Formula  Space group  System  Functional  Remark  Result
Sc2MnS4  Fd-3m  neutral Mn-on-Sc antisite, 28-atom cell  r2SCAN+rVV10  not the ground state  net spin magnetization integrated over the cell 24 Bohr magnetons; largest local spin magnetic moment μ_spin 4.346 Bohr magnetons
Ag3PtMg2O6  C2/m, no. 12  -  mBEEF  -  D(E) averaged from about 0.4 eV below to about 0.4 eV above E_F 0.445 states/eV per atom
MgBi2F12  P-1  O substituting for F (site 4 of 6), 1 in 24  evGW@r2SCAN  -  theoretical largest spacing between adjacent energy levels near the Fermi level 6.370 eV; theoretical energy gap between occupied and unoccupied states 6.370 eV
Ag2AlF5  Immm  (100) surface, 9.2 Å film  HSE06  -  VBM depth below vacuum 7.50 eV
PbZnAsSb  I212121, no. 24  -  LDA  -  formation energy from the elements 0.12 eV per atom
Be2Cu4Sn2PS7  Ima2  middle pair  PET-MAD-S 1.6 (machine-learned potential)  -  pair interaction energy (negative = attractive) -0.243 eV
ScAl2Si  P4/mmm  Sn substituting for Al, 1 in 16  r²SCAN  -  D(E) averaged from about 0.4 eV below to about 0.4 eV above E_F 0.370 states/eV per atom
RbSc5Te8  C2/m  -  PET-OMat-S (machine-learned potential)  -  cell volume per atom 32.4 Å^3/atom
Co4Ir3  P-1, no. 2  -  r²SCAN  -  magnetic moment per atom 1.11 μ_B/atom
WRu5Al4  P4/mmm  -  MACE-MPA-0 (machine-learned potential)  -  elastic stiffness constant C44 126.0 GPa; Voigt-Reuss-Hill Poisson ratio ν_VRH 0.272; polycrystalline longitudinal elastic wave velocity v_l 6.286 km/s; aggregate shear-wave velocity V_S 3.517 km/s; Debye characteristic temperature from elastic data 484.9 K
perovskite VGdO3(100) slab  -  5.6 Å thick  PBEsol  not the ground state  magnetic moment per atom 1.79 μ_B/atom
Ag6LaBa2(10-10) slab  P6/mmm, no. 191  14.4 Å thick  PBEsol  -  work function 2.96 eV
FrIBrCl  R3m  Se substituting for I, 1 in 8  MS-B86bl  -  net spin magnetization integrated over the cell 0.999 Bohr magnetons; largest local spin magnetic moment μ_spin 0.449 Bohr magnetons
SrBaSi  Pnma, no. 62  -  PET-OMat-S+D3(BJ) (machine-learned potential)  -  modulus of rigidity (Hill average) 17.46 GPa; E_VRH 43.57 GPa; Voigt-Reuss-Hill Poisson ratio ν_VRH 0.248; polycrystalline longitudinal elastic wave velocity v_l 3.591 km/s; aggregate shear-wave velocity V_S 2.079 km/s; Debye characteristic temperature from elastic data 210.7 K
MnMg2Se3  Cm, no. 8  -  r²SCAN  not the ground state  length of lattice vector a 7.253 Å; cell parameter along the b axis 12.55 Å; cell parameter along the c axis 4.195 Å
Pd7Pt5  Cm, no. 8  neutral platinum monovacancy (site 2 of 5), 36 atoms per supercell  HSEsol  -  D(E) averaged from about 0.4 eV below to about 0.4 eV above E_F 1.167 states/eV per atom
Y5RuIr4  P4/mmm  -  PET-MAD-S 1.6 (machine-learned potential)  -  cell volume per atom 19.8 Å^3/atom
PtLa2Se(11-20) slab  R-3m, no. 166  12.4 Å thick  r2SCAN+SOC  -  theoretical bandgap 0.00 eV
Pd20Te7  R-3, no. 148  molybdenum on the palladium site (site 1 of 4), substitution level 1/20  PET-MAD-S 1.6 (machine-learned potential)  -  substitutional energy 1.72 eV
LiK5Sb2(10-10) slab  R-3m, no. 166  5.1 Å thick  HISS  -  theoretical direct gap E_g,dir 0.551 eV
scrutinyite-type SnO2  -  rhenium on the tin site, substitution level 1/8  AM05  doubtful: differences from other cells or methods may come from unequal k-meshes, smearings or other settings  largest local spin magnetic moment μ_spin 2.269 Bohr magnetons
PdCaO3  P6322, no. 182  neutral interstitial calcium, 30 atoms per supercell  HSE06  -  theoretical largest spacing between adjacent energy levels near the Fermi level 1.461 eV; theoretical energy gap between occupied and unoccupied states 0.000 eV; net spin magnetization integrated over the cell 2 Bohr magnetons; largest local spin magnetic moment μ_spin 0.419 Bohr magnetons
serrabrancaite (H2MnPO5)  -  nitrogen on the oxygen site (next to 1 P), substitution level 1/20  HSE06  not the ground state  theoretical largest spacing between adjacent energy levels near the Fermi level 2.549 eV; theoretical energy gap between occupied and unoccupied states 2.549 eV; net spin magnetization integrated over the cell 15 Bohr magnetons; largest local spin magnetic moment μ_spin 3.483 Bohr magnetons
PdPt2Se6  P-31m, no. 162  isolated sheet, thickness 1 layer  LDA  -  EA 4.63 eV